r2SCAN meta-GGA predicts that Ca3 Sc1 Se4 [#123] has a ρλ product along the least favorable axis of 89.2 ×10⁻¹⁶ Ω m².
r2SCAN meta-GGA predicts that Ga1 In6 Mg1 [#123] has a ρλ product along the least favorable axis of 11.4 ×10⁻¹⁶ Ω m².
r2SCAN meta-GGA predicts that Ru3 W1 [#44] has a ρλ product along the least favorable axis of 8.11 ×10⁻¹⁶ Ω m².
r2SCAN meta-GGA predicts that Al1 Se4 Y5 [#87] has a ρλ product along the least favorable axis of 26.8 ×10⁻¹⁶ Ω m².
r2SCAN meta-GGA predicts that Zr4CoNiP2 [Pm] has a ρλ product along the least favorable axis of 36.4 ×10⁻¹⁶ Ω m².
r2SCAN meta-GGA gives Co1 La3 Sn7 [#38] a ρλ product along the least favorable axis of 92.1 ×10⁻¹⁶ Ω m².
r2SCAN meta-GGA gives Co1 Fe6 Rh1 [#65] a ρλ product along the least favorable axis of 14.0 ×10⁻¹⁶ Ω m² and a spin polarisation of the current of 63 %.
r2SCAN meta-GGA predicts that Ge2 Pd7 Zr1 [#139] has a ρλ product along the least favorable axis of 33.5 ×10⁻¹⁶ Ω m².
r2SCAN meta-GGA gives Au1 Ca4 Sn8 [#25] a ρλ product along the least favorable axis of 45.1 ×10⁻¹⁶ Ω m².
r2SCAN meta-GGA gives Au11 Ba1 [#141] a ρλ product along the least favorable axis of 24.0 ×10⁻¹⁶ Ω m².
r2SCAN meta-GGA gives Co3 Se8 [#148] a ρλ product along the least favorable axis of 131 ×10⁻¹⁶ Ω m² and a spin polarisation of the current of 100 %.
r2SCAN meta-GGA gives Ga3 In12 Sn1 [#47] a ρλ product along the least favorable axis of 9.49 ×10⁻¹⁶ Ω m².